Computed values

Sc4Al3Sn [Pmm2, No. 25], Sn-119 Moessbauer spectrometry by DFT (r2SCAN) → Sn IS vs. CaSnO3 or SnO2 1.78 mm/s, Sn Mössbauer ΔEQ 0.49 mm/s, principal component of the electric field gradient at the tin site -5.79 ×10²¹ V/m², EFG asymmetry parameter η at the Sn site 0.44
Rb4SnSiTe6 [P1], 119Sn Mössbauer spectrum by r2SCAN+rVV10 → Sn IS vs. CaSnO3 or SnO2 1.74 mm/s, Sn Mössbauer ΔEQ 0.95 mm/s, principal component of the electric field gradient at the tin site -10.1 ×10²¹ V/m², EFG asymmetry parameter η at the Sn site 0.94
Ba3In3Sn [C2/m, No. 12], Sn-119 Moessbauer spectrometry by DFT (r2SCAN) → Sn IS vs. CaSnO3 or SnO2 1.99 mm/s, Sn Mössbauer ΔEQ -0.68 mm/s, principal component of the electric field gradient at the tin site 8.10 ×10²¹ V/m², EFG asymmetry parameter η at the Sn site 0.19
BiSnTe2 [Cmcm, No. 63], Sn-119 Moessbauer spectrometry by r2SCAN+rVV10 → Sn IS vs. CaSnO3 or SnO2 3.38 mm/s, Sn Mössbauer ΔEQ 0.58 mm/s, principal component of the electric field gradient at the tin site -6.95 ×10²¹ V/m², EFG asymmetry parameter η at the Sn site 0.02
half-Heusler HfPdSn [F-43m, No. 216], Sn-119 Moessbauer spectrometry by DFT (r2SCAN) → Sn IS vs. CaSnO3 or SnO2 1.49 mm/s, Sn Mössbauer ΔEQ 0.00 mm/s
MgAg2Sn [P4/mmm, No. 123], Sn-119 Moessbauer spectrometry by DFT (r2SCAN) → Sn IS vs. CaSnO3 or SnO2 2.42 mm/s, Sn Mössbauer ΔEQ 1.03 mm/s, principal component of the electric field gradient at the tin site -12.4 ×10²¹ V/m², EFG asymmetry parameter η at the Sn site 0.00
BaPbSnCl6 [P42nm, No. 102], Sn-119 Moessbauer spectrometry by r2SCAN+rVV10 → Sn IS vs. CaSnO3 or SnO2 4.37 mm/s, Sn Mössbauer ΔEQ 0.20 mm/s, principal component of the electric field gradient at the tin site -2.10 ×10²¹ V/m², EFG asymmetry parameter η at the Sn site 0.94
MnSnTe2 [R-3m, No. 166], Sn-119 Moessbauer spectrometry by r2SCAN+rVV10 → Sn IS vs. CaSnO3 or SnO2 3.61 mm/s, Sn Mössbauer ΔEQ 0.02 mm/s, principal component of the electric field gradient at the tin site -0.20 ×10²¹ V/m², EFG asymmetry parameter η at the Sn site 0.00
MnRhSn [P63/mmc, No. 194], Sn-119 Moessbauer spectrometry by DFT (r2SCAN) → Sn IS vs. CaSnO3 or SnO2 1.45 mm/s, Sn Mössbauer ΔEQ -1.24 mm/s, principal component of the electric field gradient at the tin site 14.9 ×10²¹ V/m², EFG asymmetry parameter η at the Sn site 0.00
SrSnSe2 [Cm, No. 8], Sn-119 Moessbauer spectrometry by r2SCAN+rVV10 → Sn IS vs. CaSnO3 or SnO2 3.56 mm/s, Sn Mössbauer ΔEQ -0.58 mm/s, principal component of the electric field gradient at the tin site 6.28 ×10²¹ V/m², EFG asymmetry parameter η at the Sn site 0.83
Rh2SnSi [P21/c], 119Sn Mössbauer spectrum by DFT (r2SCAN) → Sn IS vs. CaSnO3 or SnO2 1.74 mm/s, Sn Mössbauer ΔEQ 0.95 mm/s, principal component of the electric field gradient at the tin site -10.1 ×10²¹ V/m², EFG asymmetry parameter η at the Sn site 0.91
CrSnGeO6 [P42nm], 119Sn Mössbauer spectrum by DFT (r2SCAN) → Sn IS vs. CaSnO3 or SnO2 0.09 mm/s, Sn Mössbauer ΔEQ -0.49 mm/s, principal component of the electric field gradient at the tin site 5.93 ×10²¹ V/m², EFG asymmetry parameter η at the Sn site 0.04
RhSn2 [I4/mcm, No. 140], Sn-119 Moessbauer spectrometry by DFT (r2SCAN) → Sn IS vs. CaSnO3 or SnO2 2.04 mm/s, Sn Mössbauer ΔEQ 0.83 mm/s, principal component of the electric field gradient at the tin site -9.08 ×10²¹ V/m², EFG asymmetry parameter η at the Sn site 0.82
SnNb(PO4)3 [R3c, No. 161], Sn-119 Moessbauer spectrometry by DFT (r2SCAN) → Sn IS vs. CaSnO3 or SnO2 -0.46 mm/s, Sn Mössbauer ΔEQ -0.09 mm/s, principal component of the electric field gradient at the tin site 1.05 ×10²¹ V/m², EFG asymmetry parameter η at the Sn site 0.00
CaPd2Sn2 [C2/m, No. 12], Sn-119 Moessbauer spectrometry by DFT (r2SCAN) → Sn IS vs. CaSnO3 or SnO2 1.89 mm/s, Sn Mössbauer ΔEQ -1.24 mm/s, principal component of the electric field gradient at the tin site 14.9 ×10²¹ V/m², EFG asymmetry parameter η at the Sn site 0.00
Rh4Pt2Sn2B [I4/mmm], 119Sn Mössbauer spectrum by DFT (r2SCAN) → Sn IS vs. CaSnO3 or SnO2 1.42 mm/s, Sn Mössbauer ΔEQ 0.30 mm/s, principal component of the electric field gradient at the tin site -3.67 ×10²¹ V/m², EFG asymmetry parameter η at the Sn site 0.00